r2SCAN+rVV10 predicts that an isolated TiO2(101) slab of 5 cation layers cleaved from bulk anatase (I41/amd) (bare) (remark: not checked against measurements; these methods wrongly put other TiO2 phases below rutile) has an energy above the bulk P42/mnm rutile phase of 201.9 meV per cation and a parent-crystal energy referenced to the bulk P42/mnm rutile phase of -4.3 meV per cation.